First-principles data

* NiPd4Al (Cmmm): DFT-r2SCAN product of resistivity and electron mean free path along the least favourable axis 25.7 ×10⁻¹⁶ Ω m²
* Dy₅Ge₃B (P6₃/mcm, hexagonal): DFT-r2SCAN product of resistivity and electron mean free path along the least favourable axis 46.5 ×10⁻¹⁶ Ω m²
* NaPdO(AsO₄) (C2/c, monoclinic): DFT-r2SCAN product of resistivity and electron mean free path along the least favourable axis 109 ×10⁻¹⁶ Ω m², degree of transport spin polarisation 75 %
* YCo3Ni2 (P6/mmm): DFT-r2SCAN product of resistivity and electron mean free path along the least favourable axis 11.6 ×10⁻¹⁶ Ω m², degree of transport spin polarisation 41 %
* Hf₄NbZn₃ (P4/mmm, tetragonal): DFT-r2SCAN product of resistivity and electron mean free path along the least favourable axis 35.9 ×10⁻¹⁶ Ω m²
* Y₂Ir₃Si (P6₃/mmc, hexagonal): DFT-r2SCAN product of resistivity and electron mean free path along the least favourable axis 23.9 ×10⁻¹⁶ Ω m²
* YZr₂Zn₉ (R3̄m, rhombohedral): DFT-r2SCAN product of resistivity and electron mean free path along the least favourable axis 17.0 ×10⁻¹⁶ Ω m², degree of transport spin polarisation -11 %
* Ca3Pt2Zn3 (Pnma): DFT-r2SCAN product of resistivity and electron mean free path along the least favourable axis 43.1 ×10⁻¹⁶ Ω m²